Within r2SCAN, Ni7Ge3 in C2/m is found to have a reflectance at 450 nm of 49 %, a reflectance at 550 nm of 58 %, a reflectance at 633 nm of 61 % and a reflectance at 650 nm of 62 %.